DFT (r2SCAN) run on titanium gallium carbide (Ti6GaC) in R-3 finished: density of states within about 0.2 eV of the Fermi level = 0.880 states/eV per atom
DFT-LDA run on rutile-type IrO2, (101) slab, 12.9 Å thick film finished: density of states within about 0.2 eV of the Fermi level = 0.555 states/eV per atom
r²SCAN+rVV10+SOC run on Ti-Mo compound TiMo2 in P-3m1, (11-20) slab, 8.8 Å thick film finished: density of states within about 0.2 eV of the Fermi level = 1.059 states/eV per atom
r²SCAN+rVV10 run on Ta-Nb-Mo-Mn compound TaNbMoMn in P4mm, (110) slab, 13.2 Å thick film (remark: doubtful: the cells may be in different spin or electronic states, so their differences needn't come from the stated change) finished: density of states within about 0.2 eV of the Fermi level = 0.792 states/eV per atom
DFT-LDA run on Ti-Co-Al compound TiCoAl in Cmcm, (001) slab, 10.0 Å thick film finished: density of states within about 0.2 eV of the Fermi level = 0.931 states/eV per atom
r²SCAN+rVV10 run on LaNiSb in P63/mmc finished: density of states within about 0.2 eV of the Fermi level = 0.425 states/eV per atom
r²SCAN+D3(BJ) run on ordered Hf0.5Zr0.5STe in C2/m finished: density of states within about 0.2 eV of the Fermi level = 0.104 states/eV per atom
DFT (PBEsol) run on magnesium indium nitride (Mg2InN) in R-3m, (11-20) slab, 8.0 Å thick film (remark: doubtful) finished: density of states within about 0.2 eV of the Fermi level = 0.203 states/eV per atom
HSEsol run on lanthanum indium germanide (La2InGe) in Amm2, (010) slab, 4.6 Å thick film (remark: doubtful) finished: density of states within about 0.2 eV of the Fermi level = 0.857 states/eV per atom
DFT-LDA run on Sc3Zn4Al2 in C2/m, (001) surface, 14.5 Å film finished: density of states within about 0.2 eV of the Fermi level = 0.583 states/eV per atom
hybrid DFT (HSE06) run on tungsten ruthenium germanide (WRuGe2) in Fm-3m, (110) slab, 8.6 Å thick film finished: density of states within about 0.2 eV of the Fermi level = 0.571 states/eV per atom
HISS run on Zr-Ti-Ir-In compound Zr2TiIr2In3 in Amm2, (010) slab, 19.3 Å thick film finished: density of states within about 0.2 eV of the Fermi level = 0.390 states/eV per atom